Calculated properties

## CaAu2AgZn2 (P-3m1, #164)
BEEF-vdW results
frequency of the lowest Γ-point optical mode (negative values denote imaginary frequencies): 56.31 cm⁻¹

## TiTa2CN2 (P-3m1, #164)
PBEsol results
frequency of the lowest Γ-point optical mode (negative values denote imaginary frequencies): 117.7 cm⁻¹
ρph(300 K) in the ab plane: 24.15 micro-ohm cm
phonon-induced electrical resistivity in the c direction at 300 K: 23.52 micro-ohm cm
λe-ph: 1.183
electronic MFP λe (T = 300 K): 2.649 nm

## Y2PdAg (P4/mmm, #123), +1% equibiaxial strain in (110)
HSE06 results
frequency of the lowest Γ-point optical mode (negative values denote imaginary frequencies): 75.82 cm⁻¹

## SnPt2S4Se2 (P3m1, #156)
r²SCAN+D3(BJ) results
frequency of the lowest Γ-point optical mode (negative values denote imaginary frequencies): 23.78 cm⁻¹

## LaLiSTe (R-3m, #166), +0.75% equibiaxial strain in (10-10)
PBEsol results
frequency of the lowest Γ-point optical mode (negative values denote imaginary frequencies): 51.29 cm⁻¹

## K2TeSe3 (Cc, #9), in the K2TeS3 lattice
r2SCAN results
frequency of the lowest Γ-point optical mode (negative values denote imaginary frequencies): 36.75 cm⁻¹
⟨ε∞⟩: 4.769
orientationally averaged refractive index in the long-wavelength limit: 2.184

## L12 Pt3Ag (Pm-3m)
vdW-DF3-opt2 results
frequency of the lowest Γ-point optical mode (negative values denote imaginary frequencies): 120.6 cm⁻¹

## AsSBr (P-1, #2), P = 4 GPa
rVV10 results
frequency of the lowest Γ-point optical mode (negative values denote imaginary frequencies): 67.55 cm⁻¹

## TiRuFeGe (F-43m, #216), [001] axis strained uniaxially by +3%
r2SCAN results
frequency of the lowest Γ-point optical mode (negative values denote imaginary frequencies): 208.6 cm⁻¹

## PSeCl (P21/m)
optB88-vdW results
frequency of the lowest Γ-point optical mode (negative values denote imaginary frequencies): -75.79 cm⁻¹

## Ta3CrRu4 (Im-3m)
PBEsol results
frequency of the lowest Γ-point optical mode (negative values denote imaginary frequencies): 54.65 cm⁻¹

## Sc5Nb2O12 (C2/m, #12), -0.5% equibiaxial strain in (100)
PET-MAD-S 1.6 (machine-learned potential) results
frequency of the lowest Γ-point optical mode (negative values denote imaginary frequencies): 106.2 cm⁻¹

## Ir2Co5NiGe4 (Fmm2, #42)
SevenNet-0 (machine-learned potential) results
frequency of the lowest Γ-point optical mode (negative values denote imaginary frequencies): 26.69 cm⁻¹

## NbAg5 (P4/mmm, #123)
HISS results
frequency of the lowest Γ-point optical mode (negative values denote imaginary frequencies): 51.41 cm⁻¹

## L12 titanium trialuminide (Pm-3m, #221), -0.5% equibiaxial strain in (001)
PET-MAD-S 1.6 (machine-learned potential) results
frequency of the lowest Γ-point optical mode (negative values denote imaginary frequencies): 276.8 cm⁻¹

## AlBN2 (R3m, #160), P = 6 GPa
r2SCAN results
frequency of the lowest Γ-point optical mode (negative values denote imaginary frequencies): 317.1 cm⁻¹
isotropic average of the lattice thermal conductivity tensor at 300 K: 36.24 W/m·K
lattice contribution to the thermal conductivity normal to the c axis at 300 K: 30.91 W/m·K
orientation-averaged phonon thermal conductivity at 300 K for isotopically pure material: 36.74 W/m·K

## TaCu (P4/nmm, #129)
EAM (force field) results
remark: doubtful: it relaxed to a cell whose proportions differ from the given one's by over 8%
frequency of the lowest Γ-point optical mode (negative values denote imaginary frequencies): 112.1 cm⁻¹

## K2SiGeH6 (Pm, #6)
MACE-MPA-0+D3(BJ) (machine-learned potential) results
frequency of the lowest Γ-point optical mode (negative values denote imaginary frequencies): 71.53 cm⁻¹

## beta-cristobalite SiO2 (I-42d), +1.5% shear strain between [110] and [001]
Tersoff (force field) results
frequency of the lowest Γ-point optical mode (negative values denote imaginary frequencies): 139.2 cm⁻¹

## InAl2NAs2 (P3m1)
PET-OMAD-S (machine-learned potential) results
frequency of the lowest Γ-point optical mode (negative values denote imaginary frequencies): 48.12 cm⁻¹

## Si3Sb4 (P6_3/m, #176)
r2SCAN results
frequency of the lowest Γ-point optical mode (negative values denote imaginary frequencies): -118.1 cm⁻¹

## BeHg3S2Se2 (Fmm2), +2% biaxial strain in the (001) plane, other dimensions held
HSE06 results
frequency of the lowest Γ-point optical mode (negative values denote imaginary frequencies): 26.25 cm⁻¹

## Au4Ag3 (I4/mmm, #139)
PBEsol results
frequency of the lowest Γ-point optical mode (negative values denote imaginary frequencies): 37.93 cm⁻¹

## TiPt4Al (Cmmm, #65), in the TiCu4Al lattice
HSE06 results
frequency of the lowest Γ-point optical mode (negative values denote imaginary frequencies): -95.57 cm⁻¹

## Ta3AlC2 (P6_3/mmc, #194), [0001] axis strained uniaxially by +1.5%
r2SCAN results
frequency of the lowest Γ-point optical mode (negative values denote imaginary frequencies): 48.19 cm⁻¹

## K2AuCuTe2 (P-6m2, #187)
r2SCAN results
frequency of the lowest Γ-point optical mode (negative values denote imaginary frequencies): 30.74 cm⁻¹

## Ag2InGaTe4 (I-42m, #121)
PBEsol results
frequency of the lowest Γ-point optical mode (negative values denote imaginary frequencies): 33.26 cm⁻¹

## Nb3Co2Cu (P-3m1, #164)
r2SCAN results
frequency of the lowest Γ-point optical mode (negative values denote imaginary frequencies): 114.2 cm⁻¹

## YPd2Al (P6_3/mmc, #194), shear strain of +2.25% between the [11-20] and [1-100] directions
HSE06 results
frequency of the lowest Γ-point optical mode (negative values denote imaginary frequencies): 72.99 cm⁻¹

## Y2CuAl (P4/mmm)
HSE06 results
frequency of the lowest Γ-point optical mode (negative values denote imaginary frequencies): 104.1 cm⁻¹

## CaNi3ZnAl (P2/m, #10), [100] axis strained uniaxially by -1%
r2SCAN results
frequency of the lowest Γ-point optical mode (negative values denote imaginary frequencies): 123.6 cm⁻¹

## chalcopyrite silver gallium telluride
PET-OMat-S (machine-learned potential) results
frequency of the lowest Γ-point optical mode (negative values denote imaginary frequencies): 28.57 cm⁻¹